DFT results

According to GGA-PBEsol, Al4 Cd1 In2 La1 (P4/mmm) has a N(E) within ~0.2 eV of E<sub>F</sub> of 0.349 states/eV per atom.
At the AM05 level, Cs2CrClBr5 (I4mm) shows a N(E) within ~0.2 eV of E<sub>F</sub> of 0.979 states/eV per atom, a near-E<sub>F</sub> spin polarization of 74.72 % and a largest single-site spin moment (m<sub>max</sub>) of 2.435 Bohr magnetons.
According to AM05, Ba1 Cd1 Pt1 (P4/nmm) has a N(E) within ~0.2 eV of E<sub>F</sub> of 0.319 states/eV per atom.
At the SCAN level, Ag1 As2 Ca2 Hg1 (P-6m2) shows a N(E) within ~0.2 eV of E<sub>F</sub> of 0.218 states/eV per atom.